| compound | symmetry | system | method | remark | average biaxial true stress at 10.4% equibiaxial strain [GPa] | average biaxial true stress at 10.7% equibiaxial strain [GPa] | average biaxial true stress at 11.4% equibiaxial strain [GPa] | average biaxial true stress at 12% equibiaxial strain [GPa] | average biaxial true stress at 14% equibiaxial strain [GPa] |
|---|---|---|---|---|---|---|---|---|---|
| lithium niobate (LiNbO3) | R3c, no. 161 | LiNbO3-type, equibiaxial tensile strain in the (11-20) plane, relaxed along the plane normal | RPBE | the structure may change to another form before the highest stress; past the first instability in r2SCAN | 8.36 | 8.50 | 8.51 | 8.38 | 2.81 |